First-principles data

Crystal; Symmetry; System; Method; Remark; Surface formation energy [J/m^2]; expt.
CoNiCuAl3; Amm2, orthorhombic; (010) surface, 6.1 Å thick; vdW-DF-cx; doubtful: it includes the strain energy of another functional's geometry; 1.90; -
NaSnS2; R-3m, rhombohedral; (11-20) surface, 7.7 Å thick; DFT (PBE); doubtful: it includes the strain energy of another functional's geometry; 0.17; -
hcp cobalt metal; -; (0001) surface, 13.9 Å thick; SevenNet-0 (machine-learned potential); -; 1.84; Co (β (HCP), P63/mmc): mean surface energy 2.1 J/m²
Th3B2C3; P2/m; (110) surface, 13.0 Å film; DFT (PBEsol); -; 1.18; -
Si2N2O; Cmc21; (010) surface, 8.2 Å film; DFT (PBEsol); doubtful: it includes the strain energy of another functional's geometry; 2.18; -
MoP; P-6m2; (11-20) surface, 11.3 Å film; MACE-MPA-0 (machine-learned potential); -; 2.24; -
ZrGa2-type TiAl2; -; (010) surface, 12.2 Å thick; revPBE; doubtful: it includes the strain energy of another functional's geometry; 1.56; -
NbRu2Al; P4/mmm, tetragonal; (110) surface, 6.5 Å thick; DFT-LDA; -; 2.65; -
FeCoSi4; R-3m; (11-20) surface, 3.8 Å film; DFT (PBEsol); doubtful; 1.80; -
Nb3Mo4; C2/m, monoclinic; (110) surface, 13.1 Å thick; DFT (PBE); doubtful: it includes the strain energy of another functional's geometry; 2.77; -
ordered TiGe0.5Si1.5; C2, monoclinic; (100) surface, 4.2 Å thick; DFT (PBE); -; 1.45; -
germanium(IV) oxide; P4_32_12, tetragonal; (100) surface, 5.0 Å thick; vdW-DF-cx; -; 0.61; -
ordered Ta0.5Nb0.5C; P-3m1, trigonal; (10-10) surface, 10.8 Å thick; r2SCAN+SOC; doubtful: it includes the strain energy of another functional's geometry; 2.16; -
RuRh2CoAl4; P4mm, tetragonal; (110) surface, 6.2 Å thick; r2SCAN meta-GGA; doubtful: it includes the strain energy of another functional's geometry; 2.29; -
antifluorite diberyllium boride; -; (111) surface, 10.6 Å thick; DFT (PBE); -; 1.82; -
NaMgF3; Pnma; (001) surface, 10.7 Å film; MACE-MPA-0 (machine-learned potential); -; 0.67; -
CuTlSe2; I-42d; (110) surface, 6.2 Å film; revPBE; doubtful: it includes the strain energy of another functional's geometry; 0.18; -
HgSbTe2; P-6m2, hexagonal; (11-20) surface, 7.7 Å thick; MACE-MPA-0 (machine-learned potential); -; 0.04; -
C11b FeAl2; -; (100) surface, 5.9 Å thick; MACE-MPA-0 (machine-learned potential); -; 1.97; -
SnSb; P4/mmm; (100) surface, 12.4 Å film; DFT-LDA; doubtful: it includes the strain energy of another functional's geometry; 0.56; -
Cd2STe; P3m1; (11-20) surface, 4.3 Å film; SevenNet-l3i5 (machine-learned potential); -; 0.14; -
ZnO; F-43m; (110) surface, 6.5 Å film; SevenNet-0+D3(BJ) (machine-learned potential); -; 1.17; -
Co2NiSi6; I4/mmm; (100) surface, 3.8 Å film; r2SCAN meta-GGA; doubtful: it includes the strain energy of another functional's geometry; 1.74; -
TiTaRu2; P4/mmm, tetragonal; (110) surface, 4.4 Å thick; DFT-LDA; doubtful: it includes the strain energy of another functional's geometry; 2.71; -